First-principles data

TaWNb8 (space group P-1) by optB88-vdW (remark: doubtful: it includes the strain energy of another functional's geometry) -> enthalpy of mixing ΔH_mix from the C2/m end members WNb4 and TaNb4 -5.388 meV per atom